In5Ru4La9 [I4/mmm, #139] / r2SCAN (on a learned potential's structures, which DFT didn't relax again where its forces were small, with any size correction from that potential's own relaxations) / 3D percolation barrier for interstitial H migration: 1.04 eV